polar orthorhombic (Pca21) HfO2 with La on 6.25% of the cation sites and compensating vacancies on 1.56% of the O sites, (111) film at -2% biaxial strain, one quasi-random Hf30La2O63 cell, single domain, axis 1 the long one and 3 along the polarization as counted from fluorite; DFT (r2SCAN) (remark: not checked against measurements); elastic constant C44 90 GPa; elastic constant C55 81 GPa; elastic constant C66 117 GPa
cyclo[C(CHCH)CHCHCHCH] adsorbed on Ir(111); rev-vdW-DF2 (remark: this method missed its lab check); formation energy (against CH4(g) and H2(g)) 5.56 eV